Computed values

AM05 predicts that Bi₃N₅ (Imm2) has a N(E) within ~0.2 eV of EF of 0.320 states/eV per atom.
DFT (LDA) predicts that MnFePd₃Co₃ (Amm2) has a N(E) within ~0.2 eV of EF of 1.114 states/eV per atom, a degree of spin polarisation around EF of -35.71 % and a maximum site-projected spin moment of 3.180 μB.